Calculated properties

Calculations on In2ZnTe2 (P2_1/m) with PET-OMAD-S (machine-learned potential) yield a lowest q = 0 optical phonon frequency ν_opt (minus sign if imaginary) of 28.56 cm-1.
Calculations on beta-InSe (uniaxial [0001] strain of +2%) with optPBE-vdW yield a lowest q = 0 optical phonon frequency ν_opt (minus sign if imaginary) of 14.74 cm-1.